DFT results

According to PBEsol on r2SCAN+rVV10 geometries, an isolated slab with 8 metal-atom layers built from bulk P21/c Hf0.5Zr0.5O2 in the (110) orientation (alternately stacked Hf and Zr planes, 1 × (3 O removed, 2 N put in their place) per side per 38 Å² cell) (remark: not checked against measurements) has a surface energy (mean of both faces, relative to the crystal and free NH3 and H2O at 0 K) of 3.33 J/m^2, an energy measured from bulk monoclinic (P21/c) and reservoirs of free NH3 and H2O at 0 K of 991.9 meV per cation, an E(parent bulk) − E(monoclinic P21/c bulk) of 0.1 meV per cation, an energy to replace 3 O of the bare film with 2 N, using NH3 and producing H2O (negative if favored) of 4.476 eV and an absolute electrostatic potential energy difference between the vacuum regions on either side of the slab of 0.29 eV.